Computed values

compound  symmetry  system  functional  remark  result  observed
SrPd₃O₄  Pm3̄n, No. 223  holes in the valence band  r²SCAN with spin–orbit coupling  The undoped crystal's own electrons and holes change the coefficient by 10 μV/K or more up to 10²⁰ per cm³ at 300 K, up to 10²¹ at 600 K and up to 10²¹ at 900 K, and the second set's often at heavier doping and lower temperature too. Those values, of which some even have their sign reversed, hang on the overlap, and on giving electrons and holes the same relaxation time. r2SCAN can close a real gap  absolute Seebeck coefficient S(T = 300 K) at doping level N = 1e+18 cm⁻³ -11 μV/K; absolute Seebeck coefficient S(T = 300 K) at doping level N = 1e+19 cm⁻³ -9 μV/K; absolute Seebeck coefficient S(T = 300 K) at doping level N = 1e+20 cm⁻³ 18 μV/K; absolute Seebeck coefficient S(T = 300 K) at doping level N = 1e+21 cm⁻³ 72 μV/K  -
w-boron nitride  P6₃mc, No. 186  at 300 kelvin  r2SCAN meta-GGA  -  lattice thermal conductivity κL of an individual 100 nm crystallite along the a axis 190 W/mK; lattice thermal conductivity along the b axis within a single 100 nm grain 190 W/mK; intragranular κ_lat along the c axis (grain size 100 nm) 180 W/mK  -
AuAsO₄  C2/c, No. 15  at 600 kelvin  r2SCAN meta-GGA  -  lattice contribution to the thermal conductivity 3.8 W/mK; isotopically pure κph 3.8 W/mK; lattice thermal conductivity of a polycrystal with 100 nm grains 2.9 W/mK; thermal diffusivity of the lattice 1.6 mm²/s; volumetric specific heat at constant volume 2.44 MJ/(m³ K); heat-capacity-weighted anharmonic phonon linewidth as a percentage of frequency 3.9  -
β-lead monoxide  -  -  r2SCAN meta-GGA  -  average electronic dielectric constant 6.20; average total dielectric constant (electronic + ionic) 47.4; mean polar optical phonon energy 43 meV; mean phonon energy 27 meV  static permittivity = 25.9 (β-PbO massicot, orthorhombic)